Li2Au in Pnma | r²SCAN | formation energy: -0.46 eV per atom
Ti2Fe2RuIrAl2 in P-4m2, No. 115 | r²SCAN | formation energy: -0.66 eV per atom
Sc3MgIr4 in R-3m, No. 166 | r²SCAN | formation energy: -0.96 eV per atom
Zr6OS in R-3, No. 148 | r²SCAN | formation energy: -1.18 eV per atom